{"compound": "bare W(110) surface", "system": "reaction HfCp(OMe)3 → Hf(C5H5)(OMe)2* + OMe* (HfCp(OMe)3 = (cyclopentadienyl)trimethoxohafnium) at a full inhibitor layer of butanethiol (bound by BuSH → C4H9S* + ½ H2; 6.1 per nm²), less one molecule per cell,, 1.48 nm² periodic slab model", "method": "rev-vdW-DF2//r2SCAN+rVV10", "remark": "not checked against measurements; from a constrained structure, not a true saddle; the inhibitors move aside, over an unknown barrier; the reference layer relaxed to a lower form", "transition-state energy referenced to the reactants at infinite separation [eV]": 3.49, "activation energy from the adsorbed state [eV]": 4.13, "transition-state destabilization by the inhibitor (positive if raised), inhibited minus uninhibited surface at their respective best sites [eV]": 6.26}
{"compound": "bare Ru(0001) surface", "system": "reaction Ru(acac)3 → Ru(acac)2* + acac* (Ru(acac)3 = tris(acetylacetonato)ruthenium) at a full inhibitor layer of acetic acid (bound by AcOH → C2H3O2* + ½ H2; 7.6 per nm²), 1.57 nm² periodic slab model", "method": "rev-vdW-DF2//r2SCAN+rVV10", "remark": "not checked against measurements; a surface atom is drawn up, over an unknown barrier; from a constrained structure, not a true saddle", "transition-state energy referenced to the reactants at infinite separation [eV]": 5.37, "activation energy from the adsorbed state [eV]": 5.93, "transition-state destabilization by the inhibitor (positive if raised), inhibited minus uninhibited surface at their respective best sites [eV]": 8.49}
{"compound": "a-SiO2 (4.1 OH/nm²)", "system": "reaction O-H* + CoCp(CO)2 → O-Co(CO)2* + CpH (CoCp(CO)2 = dicarbonyl(cyclopentadienyl)cobalt) at a full inhibitor layer of bis(dimethylamino)dimethylsilane (bound by SiMe2(NMe2)2 + H* → SiC4H12N* + C2H7N; 2.1 per nm²), less one molecule per cell,, 1.45 nm² periodic slab model", "method": "HSE06-D3(BJ)//r2SCAN+rVV10", "remark": "not checked against measurements; one patch of a glass that a learned potential made; the reference layer relaxed to a lower form; the slab has a lower form", "transition-state energy referenced to the reactants at infinite separation [eV]": 1.56, "activation energy from the adsorbed state [eV]": 2.26, "transition-state destabilization by the inhibitor (positive if raised), inhibited minus uninhibited surface at their respective best sites [eV]": 0.52, "reaction energy from the separated reactants to the adsorbed products [eV]": 0.67, "ΔE_rxn (separated reactants → separated products) [eV]": 1.13}
{"compound": "pristine TiN(100)", "system": "reaction Ru(chd)(CO)3 → Ru(chd)(CO)2* + CO* (Ru(chd)(CO)3 = tricarbonyl(1,3-cyclohexadiene)ruthenium) at a full inhibitor layer of trimethoxy(propyl)silane (bound by Si(nPr)(OMe)3 → SiC5H13O2* + CH3O*; 1.7 per nm²), less one molecule per cell,, 1.78 nm² periodic slab model", "method": "rev-vdW-DF2//r2SCAN+rVV10", "remark": "not checked against measurements", "transition-state energy referenced to the reactants at infinite separation [eV]": 0.02, "activation energy from the adsorbed state [eV]": 0.66, "transition-state destabilization by the inhibitor (positive if raised), inhibited minus uninhibited surface at their respective best sites [eV]": 0.48, "reaction energy from the separated reactants to the adsorbed products [eV]": -0.38}